{"compound": "ZrMoN2", "space_group": "P-3m1", "system": "under uniaxial strain of -2% in the [1-100] direction", "method": "r2SCAN", "density of states within about 0.2 eV of the Fermi level [states/eV per atom]": 0.294, "mean Fermi velocity [10⁵ m/s]": 3.600}
{"compound": "LuNaAsCl", "system": "nanosheet", "method": "r²SCAN+D4", "calculated band gap [eV]": 1.18}
{"compound": "AlNbO4", "space_group": "P-4m2", "system": "under 20 GPa", "method": "MS2", "calculated smallest direct gap [eV]": 2.586}
{"compound": "Co3Pt2Ni3", "space_group": "P-4m2", "system": "(001) biaxial strain, ε = -1.6%", "method": "rSCAN", "remark": "doubtful", "energy relative to the unstrained cell [meV/atom]": 5.744, "mean in-plane stress, positive in tension [GPa]": -4.757}